r2SCAN meta-GGA run on Fe6CoGe [R-3m], neutral Ge-on-Co antisite, 32-atom cell, from the pure elements finished: defect formation energy = 0.74 eV
HSE06 hybrid DFT run on ordered Mg0.5Cd0.5Se0.75Te0.25 [No. 8], neutral Se vacancy (next to 3 Cd and 1 Mg), supercell size: 32 atoms, reference: pure elements finished: defect formation energy = 3.34 eV
r²SCAN+rVV10 run on MgPbSn2Te4 [No. 10], neutral Pb-on-Te antisite (next to 1 Mg, 2 Pb and 3 Sn), supercell size: 32 atoms, reference: pure elements (remark: doubtful: it includes the strain energy of another functional's geometry) finished: defect formation energy = 1.91 eV
mBEEF run on ordered SnS1.5Se0.25Te0.25 [No. 156], neutral Se-on-Sn antisite (site 4 of 4), supercell size: 36 atoms, reference: pure elements (remark: doubtful: it includes the strain energy of another functional's geometry) finished: defect formation energy = 2.77 eV
WC run on Al2C3Nb2Ti3 [No. 166], neutral Nb vacancy, supercell size: 40 atoms, reference: pure elements (remark: doubtful: it includes the strain energy of another functional's geometry) finished: defect formation energy = 4.97 eV
PET-MAD-S 1.6 (machine-learned potential) run on AgBa3O9Sb2 [No. 164], neutral H at an interstitial site, supercell size: 45 atoms, reference: pure elements finished: defect formation energy = -1.06 eV
r²SCAN+SOC run on Al3AsN2 [No. 186], neutral Al vacancy (next to 1 N), supercell size: 48 atoms, reference: pure elements finished: defect formation energy = -1.32 eV
DFT (PBEsol) run on AgCo3Nb2 [No. 40], neutral Ag-on-Co antisite (site 1 of 3), supercell size: 36 atoms, reference: pure elements finished: defect formation energy = 1.15 eV
MACE-MPA-0 (machine-learned potential) run on Cr2NPtW [No. 123], neutral W vacancy, supercell size: 40 atoms, reference: pure elements finished: defect formation energy = 1.44 eV
HSE06 hybrid DFT run on AgLa2Ni4Si3 [No. 115], neutral Ni-on-La antisite, supercell size: 30 atoms, reference: pure elements (remark: doubtful: it includes the strain energy of another functional's geometry) finished: defect formation energy = 3.35 eV
DFT-LDA run on Ga2Mg3PdY3 [No. 157], neutral Y vacancy, supercell size: 27 atoms, reference: pure elements (remark: doubtful: it includes the strain energy of another functional's geometry) finished: defect formation energy = 3.50 eV
DFT (PBEsol) run on NbWTi2C4 [R-3m], neutral Nb vacancy, 32-atom cell, from the pure elements finished: defect formation energy = 6.63 eV
r²SCAN+rVV10 run on Fe8MgSc3 [No. 160], neutral Sc vacancy (next to 12 Fe and 4 Sc), supercell size: 36 atoms, reference: pure elements (remark: doubtful: it includes the strain energy of another functional's geometry) finished: defect formation energy = 3.97 eV
HSE06 hybrid DFT run on Pt4S5Te3 [Pm], neutral S vacancy (site 5 of 5), 24-atom cell, from the pure elements (remark: doubtful: it includes the strain energy of another functional's geometry) finished: defect formation energy = 1.86 eV
MS-B86bl run on AgPd2Zn [No. 123], neutral Ag vacancy, supercell size: 32 atoms, reference: pure elements (remark: doubtful: it includes the strain energy of another functional's geometry) finished: defect formation energy = 1.52 eV
PET-OMat-S (machine-learned potential) run on ordered Mg0.375Cd0.125Zn0.5S [No. 156], neutral Mg vacancy (site 2 of 3), supercell size: 64 atoms, reference: pure elements finished: defect formation energy = 5.01 eV
r2SCAN meta-GGA run on CrNiGe [Cmcm], neutral Ge vacancy, 24-atom cell, from the pure elements finished: defect formation energy = 1.76 eV
SevenNet-0+D3(BJ) (machine-learned potential) run on F2I2O6Sn [No. 4], neutral F vacancy (site 2 of 2), supercell size: 44 atoms, reference: pure elements finished: defect formation energy = 2.94 eV
DFT-LDA run on GeO2 [Pna21], neutral H interstitial, 24-atom cell, O-rich (remark: doubtful: it includes the strain energy of another functional's geometry) finished: defect formation energy = 0.97 eV
r2SCAN meta-GGA run on ordered Rb0.5K0.5CaSb [No. 99], neutral Rb vacancy, supercell size: 24 atoms, reference: pure elements finished: defect formation energy = 2.44 eV
HSE06 hybrid DFT run on ordered Ta1.75Nb0.25N [No. 156], neutral Ta self-interstitial, supercell size: 48 atoms, reference: pure elements (remark: doubtful: it includes the strain energy of another functional's geometry) finished: defect formation energy = 9.35 eV
DFT-LDA run on As3La8Se5 [No. 166], neutral La vacancy (next to 2 As and 4 Se), supercell size: 32 atoms, reference: pure elements (remark: doubtful: it includes the strain energy of another functional's geometry) finished: defect formation energy = 3.25 eV
r2SCAN meta-GGA run on ordered Mg0.125Cd0.25Zn0.625O [No. 6], neutral O vacancy (site 2 of 8), supercell size: 32 atoms, reference: pure elements finished: defect formation energy = 4.31 eV
DFT (PBEsol) run on SrMoNiP2 [I-4m2], neutral Mo-on-Ni antisite, 25-atom cell, from the pure elements finished: defect formation energy = 1.08 eV